We ran r2SCAN+D3(BJ) on monoclinic C14H18Au2Cl4N2 in No. 12 ((001) plane strained biaxially by +0.75%) (remark: doubtful) and found that its harmonic mean of the directional hole effective masses is 1.529 m₀.